Calculated properties

Task: estimate the r2SCAN result for an O atom (bonded to 1 In, 1 Ga and 1 Zn; 3.21 Å from the defect) at interstitial H (charge +1; as a hydroxyl; nearest metals Zn at 2.4 Å, Zn at 2.5 Å, Zn at 2.6 Å, In at 2.7 Å and Zn at 2.9 Å) in amorphous InGaZnO4 (remark: such values missed their lab check; a learned potential made the glass; includes a lasting rearrangement of the glass; the sign means little, as η is near 1).
Answer: C_Q (e²qQ/h) of ¹⁷O -2.70 MHz and EFG asymmetry parameter η 0.92

Task: estimate the r2SCAN result for an O atom (bonded to 3 In and 1 Zn; 3.00 Å from the defect) at an O vacancy (charge +2; the missing O was bonded to 2 In and 1 Ga; nearest metals In at 2.3 Å, In at 2.3 Å, Ga at 2.4 Å, Zn at 2.6 Å and Zn at 3.4 Å) in amorphous multicomponent oxide with In, Ga and Zn cations in a mole ratio of 4:2:3 (remark: such values missed their lab check; a learned potential made the glass).
Answer: C_Q (e²qQ/h) of ¹⁷O -2.78 MHz and EFG asymmetry parameter η 0.62

Task: estimate the HSE06 on r2SCAN geometries result for an O atom (bonded to 2 In and 2 Ga; 3.18 Å from the defect) at interstitial H (charge +1; as a hydroxyl; nearest metals In at 2.6 Å, In at 2.8 Å, Ga at 2.8 Å, In at 2.9 Å and Ga at 3.1 Å) in amorphous multicomponent oxide with In, Ga and Zn cations in a mole ratio of 2:1:1 (remark: such values missed their lab check; a learned potential made the glass).
Answer: C_Q (e²qQ/h) of ¹⁷O 2.37 MHz

Task: estimate the LAK on r2SCAN geometries result for an O atom (bonded to 3 In and 1 Ga; 2.80 Å from the defect) at an O vacancy holding one H (charge -1; as H on metal; the missing O was bonded to 1 In and 2 Ga; nearest metals Ga at 1.7 Å, Ga at 1.9 Å, In at 2.0 Å, In at 3.2 Å and Ga at 3.2 Å) in amorphous oxide of In and Ga in the atomic ratio 3:1 (remark: such values missed their lab check; a learned potential made the glass; it may ionize in a larger cell; metals trap two of the electrons, and in HSE06 such forms are almost never as stable as charge +1).
Answer: C_Q (e²qQ/h) of ¹⁷O -1.36 MHz

Task: estimate the LAK on r2SCAN geometries result for an O atom (bonded to 2 In and 2 Ga; 3.90 Å from the defect) at an O vacancy holding one H (charge +1; as H on metal; the missing O was bonded to 3 In; nearest metals In at 2.0 Å, In at 2.2 Å, In at 2.5 Å, Ga at 3.4 Å and In at 3.4 Å) in amorphous oxide of In and Ga in the atomic ratio 1:1 (remark: such values missed their lab check; a learned potential made the glass).
Answer: C_Q (e²qQ/h) of ¹⁷O -2.85 MHz

Q: What does r2SCAN give for an O atom (bonded to 3 Ga; 2.55 Å from the defect) at an O vacancy (charge 0; the missing O was bonded to 3 Ga; nearest metals Ga at 1.1 Å, Ga at 1.7 Å, Ga at 2.6 Å, Ga at 3.1 Å and Ga at 3.5 Å) in Ga2O3 (amorphous) (remark: such values missed their lab check; a learned potential made the glass)?
A: The C_Q (e²qQ/h) of ¹⁷O is 5.46 MHz and the EFG asymmetry parameter η is 0.22.

Q: What does LAK on r2SCAN geometries give for an O atom (bonded to 1 Ga and 2 Zn; 3.68 Å from the defect) at interstitial H (charge +1; as a hydroxyl; nearest metals Zn at 2.5 Å, Zn at 2.7 Å, In at 2.7 Å, Zn at 2.7 Å and Ga at 2.8 Å) in amorphous In-Ga-Zn oxide (In:Ga:Zn = 1:3:6) (remark: such values missed their lab check; a learned potential made the glass; includes a lasting rearrangement of the glass)?
A: The C_Q (e²qQ/h) of ¹⁷O is 3.27 MHz.

Q: What does HSE06 on r2SCAN geometries give for an O atom (bonded to 1 In, 1 Ga and 1 Zn; 2.90 Å from the defect) at an O vacancy (charge 0; the missing O was bonded to 1 In, 2 Ga and 1 Zn; nearest metals Ga at 1.6 Å, In at 1.6 Å, Zn at 1.9 Å, Ga at 3.2 Å and Ga at 3.2 Å) in amorphous multicomponent oxide with In, Ga and Zn cations in a mole ratio of 1:2:1 (remark: such values missed their lab check; a learned potential made the glass; includes a lasting rearrangement of the glass)?
A: The C_Q (e²qQ/h) of ¹⁷O is 5.36 MHz.

Q: What does LAK on r2SCAN geometries give for an O atom (neighbours In at 2.12 Å (which has 6 O), In at 2.14 Å (6 O), In at 2.20 Å (5 O), In at 2.25 Å (6 O); 2.53 Å from the defect) at interstitial H (charge -1; as H on metal; nearest metals In at 1.9 Å, In at 1.9 Å, In at 2.5 Å, In at 2.8 Å and Zn at 3.3 Å) in amorphous multicomponent oxide with In, Ga and Zn cations in a mole ratio of 5:1:3 (remark: such values missed their lab check; a learned potential made the glass; usually not the lowest form at this charge; the sign means little, as η is near 1)?
A: The C_Q (e²qQ/h) of ¹⁷O is 1.52 MHz and the EFG asymmetry parameter η is 0.83.

Task: estimate the r2SCAN with semicore states result for an O atom (bonded to 1 In and 3 Zn at 1.96 to 2.11 Å) in amorphous multicomponent oxide with In, Ga and Zn cations in a mole ratio of 1:3:2 (pristine structure from quench run 3) (remark: such values missed their lab check; a learned potential made the glass; the sign means little, as η is near 1).
Answer: C_Q (e²qQ/h) of ¹⁷O 1.93 MHz

Q: What does r2SCAN give for an O atom (bonded to 2 In and 2 Zn; to 2 In and 1 Zn without the defect; 3.48 Å from the defect) at an O vacancy (charge 0; the missing O was bonded to 2 In and 2 Zn; nearest metals Zn at 1.5 Å, In at 1.9 Å, In at 2.4 Å, Zn at 2.6 Å and Zn at 3.0 Å) in amorphous In-Zn oxide (In:Zn = 1:3) (remark: such values missed their lab check; a learned potential made the glass; it may ionize in a larger cell; includes a lasting rearrangement of the glass; the sign means little, as η is near 1)?
A: The C_Q (e²qQ/h) of ¹⁷O is -3.14 MHz and the EFG asymmetry parameter η is 0.96.